Computed values

## TiWCu [P4/nmm], ε_biax = +3.6% in the (110) plane
EAM (force field) results
strain energy: 29.78 meV/atom
avg. in-plane stress (+ = tension): 7.968 GPa

## CoCuAl2 [Fm-3m]
PBEsol+DMFT results
highest long-lived on-site d-electron moment in the paramagnetic (PM) phase: 0.223 μ_B
largest unscreened (instantaneous) d-shell local moment: 1.312 μ_B
mass enhancement factor: 1.346